First-principles data

compound; symmetry; system; method; mean NN distance [Å]; height difference between the highest and lowest nuclei in the film [Å]; separation of the closest pair of atoms [Å]
Ti₄MoN₅; C2/m, monoclinic; (100) slab, thickness t = 17.2 Å; DFT-PBEsol; 2.029; 16.03; 1.884